When the (010) facet of SnSi2Ge3 (Cm) (hydrogen-terminated film, 4.0 Å thick) is calculated with DFT (PBEsol), the VBM depth below vacuum is 4.92 eV.

When the (10-10) facet of AlCu (R-3m) (film 4.0 angstroms in thickness) is calculated with DFT (PBEsol), the average nearest-neighbour interatomic distance is 2.473 angstrom, the distance between the top and bottom atomic planes of the slab is 2.493 angstrom and the shortest nearest-neighbor distance is 2.462 angstrom.

When a neutral carbon self-interstitial (C_i) in Ge3C (P63mc) (32-atom supercell) is calculated with PBE+D3, the density of electronic states g(E) within roughly 0.4 eV on either side of the Fermi level is 0.233 states/eV per atom.

When a neutral oxygen-site vacancy (VO) (site 2 of 3) in Ti3Se2O4 (C2) (27 atoms per supercell, pure elements as reference) is calculated with SevenNet-0 (machine-learned potential), the E_form is 6.24 eV.

We ran DFT (PBE) on the (100) surface of VCoNiSi6 (I4mm) (7.2 Å film) and found that its E_surf is 1.42 J m-2.

When a (11-20) film of MgBi (about 9 Å thick) is calculated with DFT (PBEsol), the density of electronic states g(E) within roughly 0.2 eV on either side of the Fermi level is 0.354 states/eV per atom.

We ran MACE-MPA-0 (machine-learned potential) on the (100) surface of HfO2 (P42/nmc) (3.6 Å film) and found that its E_surf is 0.90 J m-2.

When the (10-10) surface of ThRh2 (P63/mmc) (16.2 Å film) is calculated with r2SCAN meta-GGA, the work function is 3.33 eV.

When Hf5TiCr2N8 (I4/mmm) is calculated with DFT (PBEsol), the computed VBM–CBM gap is 0.00 eV.

When a lead atom occupying an aluminum lattice site (PbAl) (site 2 of 3) in Ga2Al5 (R-3m) (dopant: Pb, 20%) is calculated with DFT (PBE), the a-axis lattice constant is 3.162 angstrom, the unit cell dimension c is 48.59 angstrom, the average distance from the impurity site to the 12 nearest atoms is 3.253 angstrom and the relative change in mean atomic volume is 17.82 %.

When the (110) facet of zinc-blende CdS (film 18.5 angstroms in thickness) is calculated with DFT-LDA, the E_surf is 0.60 J m-2.

We ran vdW-DF on a neutral Co vacancy (4-fold site) in Co3O4 (Fd-3m) (28-atom cell) (remark: not the ground state) and found that its net spin magnetization integrated over the cell is 11 μ_B and its maximum local spin moment is 2.466 μ_B.

When the (11-20) surface of AgCuI2 (P3m1) (6.5 Å film) is calculated with DFT (PBE) (remark: doubtful: it includes the strain energy of another functional's geometry), the E_surf is 0.02 J m-2.

When a sheet of Pt3SSe5 (P31m) (2 layers) is calculated with HSE06 hybrid DFT, the computed VBM–CBM gap is 0.78 eV.

We ran r2SCAN meta-GGA on the (010) facet of In4NPAs2 (Cm) (film 8.3 angstroms in thickness) (remark: doubtful: it includes the strain energy of another functional's geometry) and found that its E_surf is 0.55 J m-2.

When BaMn2P2 (I4/mmm) is calculated with DFT (PBEsol), the computed VBM–CBM gap is 0.00 eV.